formula & space group & method & remark & result \\
\hline
monolayer MoSi2N4 on Mg(0001) & - & r²SCAN+rVV10 & - & energy per unit area to separate the interface into unrelaxed slabs 0.212 J m⁻²; equilibrium interlayer distance d_eq 3.84 Å; contact work function 3.89 eV; vacuum level shift on adding the 2D layer -0.243 eV \\
molybdenum ditelluride/WSeTe van der Waals heterostructure & - & r²SCAN+rVV10 & - & adhesion energy 17.3 meV/Å^2; van der Waals gap 3.92 Å; interfacial dipole step ΔV 0.0647 eV \\
MgAl2Se4 on BiITe & - & r²SCAN+rVV10 with HSE06 band edges & - & conduction band lineup (MgAl2Se4 measured from BiITe) 1.32 eV \\
yttrium oxyiodide/MoxW1−xTe2 (x = 0.25) van der Waals heterostructure & - & r²SCAN+rVV10 with HSE06 band edges & this method failed a lab check: barrier for holes & valence band lineup (Mo0.25W0.75Te2 measured from YOI) 2.06 eV \\
R-3m RbDyO2(0001) on P63/mmc MoSe2(0001) & - & r²SCAN+rVV10 with HSE06 band edges & 4f levels left out & valence band lineup (RbDyO2 measured from MoSe2) 0.502 eV; conduction band lineup (RbDyO2 measured from MoSe2) 4.14 eV \\
tetragonal barium ditelluride (101)/half-Heusler LiAlGe(110) stack & - & r²SCAN+rVV10 & - & work of separation 0.990 J m⁻²; closest atomic contact across the interface 2.64 Å; interface dipole barrier 0.469 eV \\
BaIn6Sn & P4/mmm & DFT (r2SCAN) & - & ρ_calc 6.48 g cm⁻³; decomposition energy ΔE_d (compound minus competing phases) 28 meV/atom; cohesive energy (E_coh) 2.76 eV per atom; N(E_F) 0.39 per eV per atom \\
rhodium(001) deposited on titanium dioxide (101) (rutile type) & - & r²SCAN+rVV10 & - & interlayer distance at the interface 1.57 Å \\